Calculated properties

According to r²SCAN, Li₄TiO₄ (lithium orthotitanate) (#63) has a percent change of axes for 1 percent of volume (a) of 0.33, a percent change of axes for 1 percent of volume (b) of 0.41 and a percent change of axes for 1 percent of volume (c) of 0.26.